Calculated properties

Crystal  Space group  Theory  Result
Pt$_{5}$GaSn  P4/mmm  DFT (r2SCAN)  Ga-site V$_{zz}$ -0.38 ×10²¹ V/m²; η$_{Q}$(Ga) 0.00; absolute value of eQV_zz/h at the gallium nucleus 1.58 MHz; position of the highest-frequency peak in the gallium NQR spectrum 0.789 MHz; Sn-site V$_{zz}$ -1.17 ×10²¹ V/m²; η$_{Q}$(Sn) 0.00
Sc$_{2}$(SO$_{3}$)$_{3}$  P6$_{3}$/m  DFT (r2SCAN)  Sc-site V$_{zz}$ -0.60 ×10²¹ V/m²; η$_{Q}$(Sc) 0.00; absolute value of eQV_zz/h at the scandium nucleus 3.18 MHz; position of the highest-frequency peak in the scandium NQR spectrum 0.681 MHz; S-site V$_{zz}$ -22.4 ×10²¹ V/m²; η$_{Q}$(S) 0.04
Y4ZrRh5  P4/mmm  DFT (r2SCAN)  Zr-site V$_{zz}$ 2.50 ×10²¹ V/m²; η$_{Q}$(Zr) 0.00; absolute value of eQV_zz/h at the zirconium nucleus 10.7 MHz; position of the highest-frequency peak in the zirconium NQR spectrum 3.20 MHz
Sr$_{2}$CaCl$_{6}$  P4$_{2}$/mnm  r2SCAN+rVV10  Sr-site V$_{zz}$ 2.49 ×10²¹ V/m²; η$_{Q}$(Sr) 0.48; absolute value of eQV_zz/h at the strontium nucleus 18.4 MHz; position of the highest-frequency peak in the strontium NQR spectrum 3.01 MHz; Ca-site V$_{zz}$ -0.76 ×10²¹ V/m²; η$_{Q}$(Ca) 1
Ag$_{3}$O$_{2}$(SeO$_{4}$)  Cmc2$_{1}$  DFT (r2SCAN)  Se-site V$_{zz}$ 2.10 ×10²¹ V/m²; η$_{Q}$(Se) 0.64
Na$_{2}$PdBr$_{6}$  P2$_{1}$/c  r2SCAN+rVV10  Na-site V$_{zz}$ 0.30 ×10²¹ V/m²; η$_{Q}$(Na) 0.89; absolute value of eQV_zz/h at the sodium nucleus 0.756 MHz; position of the highest-frequency peak in the sodium NQR spectrum 0.425 MHz
C$_{7}$H$_{17}$NO$_{2}$Si  P2$_{1}$  r2SCAN+rVV10  N-site V$_{zz}$ 2.32 ×10²¹ V/m²; η$_{Q}$(N) 0.47; absolute value of eQV_zz/h at the nitrogen nucleus 1.15 MHz; position of the highest-frequency peak in the nitrogen NQR spectrum 0.992 MHz; Si-site V$_{zz}$ 1.04 ×10²¹ V/m²; η$_{Q}$(Si) 0.28
Ti$_{2}$RhSi$_{2}$  P4/mbm  DFT (r2SCAN)  Si-site V$_{zz}$ 2.23 ×10²¹ V/m²; η$_{Q}$(Si) 0.09
MgMn3CrO8  C2/m  r2SCAN+U  Mg-site V$_{zz}$ 1.40 ×10²¹ V/m²; η$_{Q}$(Mg) 0.06; absolute value of eQV_zz/h at the magnesium nucleus 6.74 MHz; position of the highest-frequency peak in the magnesium NQR spectrum 2.02 MHz; Cr-site V$_{zz}$ -0.88 ×10²¹ V/m²; η$_{Q}$(Cr) 0.49
Sc$_{10}$In$_{3}$Te$_{3}$  P-62m  DFT (r2SCAN)  In-site V$_{zz}$ 9.58 ×10²¹ V/m²; η$_{Q}$(In) 0.34; absolute value of eQV_zz/h at the indium nucleus 179 MHz; position of the highest-frequency peak in the indium NQR spectrum 29.5 MHz; Te-site V$_{zz}$ 3.79 ×10²¹ V/m²; η$_{Q}$(Te) 0.48
Re$_{3}$Se$_{4}$Cl  P-1  r2SCAN+rVV10  Cl-site V$_{zz}$ 17.7 ×10²¹ V/m²; η$_{Q}$(Cl) 0.02; absolute value of eQV_zz/h at the chlorine nucleus 35.0 MHz; position of the highest-frequency peak in the chlorine NQR spectrum 17.5 MHz
MgRh2Ga2  P4/mbm  DFT (r2SCAN)  Mg-site V$_{zz}$ 0.90 ×10²¹ V/m²; η$_{Q}$(Mg) 0.00; absolute value of eQV_zz/h at the magnesium nucleus 4.34 MHz; position of the highest-frequency peak in the magnesium NQR spectrum 1.30 MHz; Rh-site V$_{zz}$ -6.28 ×10²¹ V/m²; η$_{Q}$(Rh) 0.22